Simulation summary

formula  space group  theory  bulk modulus [GPa]
skutterudite Sn3Ir2S3  R-3  r²SCAN  114